Computed values

HSE06+D3(BJ) gives orthorhombic C16H8S3 (P212121) a calculated minimum vertical band gap of 3.685 eV and a hole eff. mass (directional harmonic avg.) of 4.244 mₑ. evGW0@r2SCAN gives tetragonal ordered BeS0.5Te0.5 (I-42d) a calculated minimum vertical band gap of 3.527 eV. HSE06 hybrid DFT predicts that monoclinic Cd3Sn2Se3TeS (Cm) (keeping the Cd3Zn2Se3TeS lattice) (remark: doubtful: a control may not isolate what it is meant to, or may not be quite as described) has a calculated minimum vertical band gap of 1.707 eV. PBE0 gives InGa3PSb3 (Amm2) a calculated minimum vertical band gap of 1.252 eV and a median optical transition energy of 4.594 eV. GGA-PBEsol predicts that cubic Cd6TiO8 (Fm-3m) (at a pressure of 6 GPa) has a calculated minimum vertical band gap of 0.288 eV. r2SCAN meta-GGA predicts that tetragonal ordered PbS0.4Se0.2Te0.4 (I4mm) has a calculated minimum vertical band gap of 0.807 eV. r2SCAN0 gives cubic strontium metasilicate (SrSiO3) (Pm-3m) ((001)-plane biaxial strain: -1.5%, cell clamped out of plane) a calculated minimum vertical band gap of 7.502 eV, a strain energy of 8.458 meV atom⁻¹ and a mean biaxial stress (tension positive) of -9.197 GPa. PBE0 gives monoclinic CaAu2GeS2Se2 (C2) a calculated minimum vertical band gap of 2.850 eV. evGW0@PBEsol predicts that rhombohedral ordered In0.2Ga0.8P0.2As0.8 (R3m) (at a pressure of 6 GPa) has a calculated minimum vertical band gap of 1.369 eV. GW (G0W0 from r2SCAN) gives rhombohedral ZnAl4As4S (R3m) a calculated minimum vertical band gap of 2.601 eV. HSE06 hybrid DFT gives a sheet of ZrSnSSe3 (+2% in-plane uniaxial strain perpendicular to the shortest lattice vector) a calculated minimum vertical band gap of 1.403 eV. HSE06+D3(BJ) predicts that monoclinic selenium dioxide (SeO2) (C2/c) has a calculated minimum vertical band gap of 4.729 eV. SCAN predicts that MgTiF6 (Fm-3m) has a calculated minimum vertical band gap of 5.190 eV. SCAN0 gives MgAl2Se2S2 (P-4) a calculated minimum vertical band gap of 5.015 eV. r2SCAN meta-GGA predicts that Na3InCl6 (R3) (at 3 GPa) has a calculated minimum vertical band gap of 4.569 eV. B3LYP predicts that triclinic PdSe6Br2 (P-1) has a calculated minimum vertical band gap of 1.855 eV.